1. YSc3O6 (space group R3), Ti substituting for Sc (site 1 of 3), 1 in 12: PET-OMat-S (machine-learned potential) substitution energy 1.26 eV
2. HfZr3CN3 (space group Pmmm), W substituting for Hf, 1 in 4: r2SCAN+SOC (remark: doubtful: it includes the strain energy of another functional's geometry) substitution energy 4.17 eV
3. B20 PtAl (space group P2_13), zinc-on-aluminum substitution (ZnAl), 1 out of 16: GGA-PBE substitution energy 1.25 eV
4. Co1 Ni1 Si4 (space group P4/nmm), germanium-on-silicon substitution (GeSi) (next to 2 Co, 2 Ni and 6 Si), 1 out of 32: GGA-PBEsol substitution energy 0.70 eV
5. Ge1 Se1, sulfur-on-selenium substitution (SSe) in a sheet, 1 out of 18: GGA-PBE substitution energy -0.05 eV
6. Hf2 S1 Se1 Te2 (space group P3m1), niobium-on-hafnium substitution (NbHf) (site 2 of 4), 1 out of 12: PET-OMAD-S (machine-learned potential) (remark: doubtful: it includes the strain energy of another functional's geometry) substitution energy 1.23 eV
7. Al4 Cu1 Ir1 (space group R-3m), iron-on-iridium substitution (FeIr), 1 out of 4: PET-OMat-S (machine-learned potential) substitution energy 1.91 eV
8. Ge7 Si5 (space group P3m1), indium-on-silicon substitution (InSi) (site 1 of 5), 1 out of 15: AM05 (remark: doubtful: it includes the strain energy of another functional's geometry) substitution energy 0.89 eV
9. Hf2S3Se (space group P3m1), Lu substituting for Hf (next to 6 S), 1 in 8: DFT-LDA (remark: doubtful: it includes the strain energy of another functional's geometry) substitution energy 0.31 eV
10. Al3 Ga1 N4 (space group Pm-3m), zinc-on-gallium substitution (ZnGa), 1 out of 4: PET-OMat-S+D3(BJ) (machine-learned potential) substitution energy 1.49 eV
11. Ge1 Ru4 Si3 (space group R3), iridium-on-ruthenium substitution (IrRu) (next to 1 Ge, 6 Ru and 6 Si), 1 out of 16: MACE-MPA-0 (machine-learned potential) substitution energy 0.00 eV
12. cubic Y2O3 (space group Ia-3), magnesium-on-yttrium substitution (MgY) (site 2 of 2), 1 out of 16: GGA-PBE substitution energy 5.23 eV
13. Mo1 Ru1 (space group P-6m2), gold-on-ruthenium substitution (AuRu), 1 out of 18: GGA-PBE substitution energy 0.27 eV
14. minrecordite CaZnC2O6, gallium-on-carbon substitution (GaC), 1 out of 8: PBE+D4 (remark: doubtful: it includes the strain energy of another functional's geometry) substitution energy 2.44 eV
15. Al1 K1 Te2 (space group I4/mcm), silicon-on-aluminum substitution (SiAl), -2% biaxial strain in the (001) plane, 1/8 doping: GGA-PBEsol substitution energy 1.81 eV
16. Mo2 Se1 Te3 (space group P3m1), antimony-on-tellurium substitution (SbTe) (site 6 of 6), 1 out of 18: r²SCAN (remark: doubtful: it includes the strain energy of another functional's geometry) substitution energy 1.22 eV